First-principles data

gas-phase ligand exchange SiH2I2 + SiH2Cl2 → SiH2ClI + SiH2ClI; transition-state theory with Eckart tunneling on PBE0-D3(BJ)//ωB97X-D3(BJ) (remark: not checked against measurements); log₁₀[k∞(100 °C)/(cm³ molec⁻¹ s⁻¹)]: -33.7; log₁₀[k∞(200 °C)/(cm³ molec⁻¹ s⁻¹)]: -29.7; log₁₀[k∞(300 °C)/(cm³ molec⁻¹ s⁻¹)]: -27.1; log₁₀[k∞(400 °C)/(cm³ molec⁻¹ s⁻¹)]: -25.2